Computed values

vdW-DF3-opt2 run on Sr2ScPt4Zn3 (P-4m2), neutral zinc on the scandium site, supercell size: 40 atoms finished: mean density of states in a window of roughly ±0.4 eV centred on EF = 0.395 states/eV per atom
GGA-PBEsol run on Sn3Si11C2 (P3m1), phosphorus-on-silicon substitution (site 10 of 11), 9.09% P doping finished: mean density of states in a window of roughly ±0.4 eV centred on EF = 0.230 states/eV per atom
HSE06 hybrid DFT run on Y3GeTe2 (C2/m) finished: mean density of states in a window of roughly ±0.4 eV centred on EF = 0.295 states/eV per atom
HSE06 hybrid DFT run on Sc4Ru2NiGa (R-3m), neutral scandium on the nickel site, supercell size: 32 atoms finished: mean density of states in a window of roughly ±0.4 eV centred on EF = 0.403 states/eV per atom
HSE06 hybrid DFT run on ZrCuAl2 (C2/m), Nb substituting for Zr (16-fold site), 1 in 9 finished: mean density of states in a window of roughly ±0.4 eV centred on EF = 0.221 states/eV per atom
GGA-PBEsol run on FeRuAg2O8 (I-4) finished: mean density of states in a window of roughly ±0.4 eV centred on EF = 0.337 states/eV per atom, spin polarisation near the Fermi level = 29.26 %, maximum spin magnetic moment on a single atom = 0.792 μB
GGA-PBEsol run on Ca2MgPt4Si3 (P-4m2), neutral Si vacancy (5-fold site), 30-atom cell finished: mean density of states in a window of roughly ±0.4 eV centred on EF = 0.506 states/eV per atom
r²SCAN-L run on Ca2IrCuN (P4/mmm), Sb substituting for Ir, 1 in 6 finished: mean density of states in a window of roughly ±0.4 eV centred on EF = 0.333 states/eV per atom